DFT results

compound; space group; system; method; density of states N(E) averaged over approximately E_F ± 0.2 eV [states/eV per atom]; E_strain [meV/atom]; half-trace of the in-plane stress tensor (compression negative) [GPa]
Nb2SiC; No. 194; biaxial ε_∥ = -1%, (0001) plane; r2SCAN meta-GGA; 0.330; 2.498; -2.948